At the r2SCAN level, Si-terminated MnP-type NiSi(001) with one adsorbed O atom per cell (cut with its top layer 0.59 Å above the next (Ni) layer, 103 Å² surface cell) (remark: the bare face reconstructs in this cell) shows a mean Si-O bond length between added atoms and substrate of 1.69 angstrom.
According to r2SCAN, C54 TiSi2(001) under a thin melt-quenched SiO2 layer (layer of 38 atoms per nm², mean of 2 samples, 157 Å² surface cell, with a the shortest axis and c the longest) (remark: a learned potential made the layer; the bare face reconstructs in this cell) has a mean Si-O bond length between added atoms and substrate of 1.75 angstrom, a mean Ti-O bond length between added atoms and substrate of 2.05 angstrom and a mean Ti-Si bond length between added atoms and substrate of 2.75 angstrom.